CoNi2Ga (P4/mmm); DFT-LDA; N(E) within ~0.2 eV of EF: 1.239 states/eV per atom; average Fermi velocity: 1.882 10⁵ m/s; spin polarization P close to the Fermi level: -70.97 %; largest local spin magnetic moment μ_spin: 1.222 Bohr magnetons
V₂TiZrSi₂ (P4mm, tetragonal); WC; N(E) within ~0.2 eV of EF: 0.516 states/eV per atom